Simulation summary

Within HISS, Zn_Hf near the a-HfO2/a-InGaZnO4 interface (within a-HfO2, 1.3 Å beyond interface 2, first shell of 6 O) (remark: one site in one model; a metastable level in HSE06; the same calculation in HSE06 missed its lab check) is found to have a (-1/-2) charge transition level above the VBM of amorphous InGaZnO4 of 2.41 eV.

Within r2SCAN+rVV10, wurtzite GaN with Mg on 25% of the cation sites and W on 8.33% of the cation sites (stress-free, one quasi-random Ga32Mg12W4N48 cell) is found to have a ⟨u⟩ of 0.3794.

Within G0W0@ωB97X-D3(BJ)//ωB97X-D3(BJ), gaseous MoOBr2 (name: dibromooxomolybdenum) (remark: not checked against measurements) is found to have an ionization energy of occupied level 13, counted from the highest, degenerate levels grouped of 24.1 eV and an ionization energy of occupied level 14, counted from the highest, degenerate levels grouped of 29.1 eV.

Within ωB97M-V/SMD//B3LYP-D4, the second TS in the H3O⁺-mediated acidic hydrolysis of the Si-O linkage of Si(OSiH3)(OH)2-OSiH3, a SiO2 cluster, in water (6 further explicit waters, etchant at 1 mol/L, associative path; at this point: H transfer) is found to have a Si-O Wiberg bond order (bond to the leaving group) of 0.47, a q_IAO(central Si) of 1.87 e and a leaving O atom charge (IAO) of -0.90 e.

Within r2SCAN+rVV10, an m-Hf0.5Zr0.5O2 (-111) slab in vacuum (P21/c, 6 cation layers) (Hf and Zr in alternate planes, bare, doped with 1 Ta for Hf and 1 N for O per 44 Å² cell, dopants in the middle layers) (remark: not checked against measurements) is found to have an average bond-vector distortion on doping, cation layer 1 from the surface, two-face average of 0.01 Å, an average bond-vector distortion on doping, cation layer 2 from the surface, two-face average of 0.03 Å and an average bond-vector distortion on doping, cation layer 3 from the surface, two-face average of 0.07 Å.

Within r²SCAN, interstitially incorporated Y in amorphous Ru80P20 (geometry-optimized from the largest cavities, site average) (remark: not checked against measurements; a learned potential made the glass; some hops end in hardly any well) is found to have a solution energy at the saddle point of the lowest-barrier hop, relative to bulk Y of 1.58 eV.

Within PBE0-D3(BJ)//ωB97X-D3(BJ) (ωB97X-V for some structures), the bimolecular gas-phase exchange WHF5 + BH3 → WH2F4 + BH2F (remark: not checked against measurements) is found to have a singlet TS enthalpy at 298 K with respect to the isolated reactants (step 2 of 2) of -58.1 kJ mol⁻¹.

La,Ti-codoped polar orthorhombic (Pca2_1) Hf0.5Zr0.5O2 with La on 12.5% and Ti on 6.25% of the cation sites and compensating vacancies on 3.12% of the O sites (zero stress, one Hf13Zr13La4Ti2O62 special quasirandom structure (SQS)) was studied in LDA (remark: not checked against measurements; the polar phase is strongly distorted), where its ε∞ (mean) equals 5.32.

Within r2SCAN ΔSCF on HSE06 geometries, an O atom (bonded to 1 H at 0.97 Å, 2 Hf at 2.16 to 2.27 Å and 1 Zn at 2.19 Å; bonded to the added H; 1.0 Å into the amorphous HfO2 from the interface) at an O vacancy with added 2 H (charge +4; 0.7 Å into the amorphous HfO2 from the interface) in a stack of a-HfO2 on a-In3GaZn2O8 (remark: atoms' shifts narrowly missed their lab check; one small model of the interface; includes a wider rearrangement of the stack; the passivant doesn't stay bonded at the defect) is found to have a core-level shift (CLS) of O 1s from its mean binding energy inside the pristine (defect-free) amorphous HfO2 of 2.15 eV.

the earliest intermediate in the H2O2 oxidation, in water, of the Ge-Si linkage of the SiGe cluster model Ge(OH)F2-SiH3 (3 further explicit waters, etchant at 1 mol/L, multistep oxidation; at this point: with the bond broken and nothing in its place) was studied in ωB97M-V/SMD//B3LYP-D4, where its q_IAO(central Ge) equals 0.95 e and its leaving Si atom charge (IAO) equals 1.02 e.

gaseous OsS2 (name: osmium disulfide) was studied in G0W0@ωB97X-D3(BJ)//ωB97X-D3(BJ) (remark: not checked against measurements), where its ionization energy of occupied level 7, counted from the highest, degenerate levels grouped equals 10.7 eV, its ionization energy of occupied level 8, counted from the highest, degenerate levels grouped equals 11.4 eV, its ionization energy of occupied level 9, counted from the highest, degenerate levels grouped equals 11.6 eV, its ionization energy of occupied level 10, counted from the highest, degenerate levels grouped equals 11.8 eV, its ionization energy of occupied level 11, counted from the highest, degenerate levels grouped equals 12.2 eV and its ionization energy of occupied level 12, counted from the highest, degenerate levels grouped equals 12.2 eV.

a 2-atom Fe nanocluster on the clean (10-10) face of wurtzite-type ZnO (most stable structure located, not reacted with the substrate) was studied in rev-vdW-DF2 (remark: the same calculation in r2SCAN+rVV10 missed its lab check; rests on an intact structure that is metastable against reacting with the surface), where its average adatom–adatom binding energy per atom of the cluster, isolated-adatom reference (positive = attractive) equals 0.43 eV, its detachment energy of one atom to an isolated adatom equals 0.85 eV, its ΔE per atom relative to bulk metal equals 2.19 eV and its Eb = (E_slab + n E_atom − E_cluster/slab)/n equals 2.85 eV.

Randomly placed Mg atoms on Ir sites in Ir (Fm-3m) (5.8 per 100 lattice sites) was studied in LDA on PBEsol geometries, where its g(EF), electronic density of states per atom at the Fermi level equals 0.87 states/(eV atom).

One CH4 molecule in non-crystalline As2Se3 (at one supercell's bottleneck, with a closest H–As contact of 2.57 Å and its centre 2.2 Å from the nearest atom of the empty host) was studied in rev-vdW-DF2 on r2SCAN+rVV10 geometries (remark: not checked against measurements; a learned potential made the glass; one of the path's saddles is unconfirmed, so the barrier may be too low; a lower path may be missing), where its activation energy for permeation, from the gas phase to the top of the easiest path through the glass equals 1.03 eV and its diffusion activation energy ED (maximum along the most favourable pathway through the glass, measured from the most stable site) equals 1.13 eV.

Within r²SCAN, a Ga dangling bond with two As and one O back-bond near the Al2O3/cation-terminated In0.5Ga0.5As(001) interface (0.5 Å into the In0.5Ga0.5As from interface 1, the upper cation-terminated (001) face of In0.5Ga0.5As against Al2O3, total charge 0, reaction: Ga-H + HF → Ga-F + H2) (remark: one path at one site in one model; only H's modes are counted, with one too many at the saddle; not checked against measurements) is found to have a vibrational zero-point term in the forward activation barrier for ¹H of -0.056 eV, a ZPE correction to Ea,fwd with D in place of H of -0.040 eV, a ZPVE correction to the reverse reaction barrier with H of 0.055 eV, a ZPVE correction to the reverse reaction barrier with D of 0.039 eV, a ZPE(final state) − ZPE(initial state), H isotope of -0.111 eV and a ZPE correction to the reaction energy (D) of -0.079 eV.

Within PBEsol ΔSCF on r2SCAN+rVV10 geometries, a C atom (bonded to 3 H and O) of intact adsorbed SiMe3(OMe) on bare monoclinic ZrO2(-111) (coverage 0.75 per nm²) (remark: its lab check passed, but had no case like this; at best metastable, as a reacted form is lower) is found to have a binding energy Eb of the carbon 1s level with respect to the vacuum level of the surface without adsorbates (calibrated to one measured line) of 291.79 eV.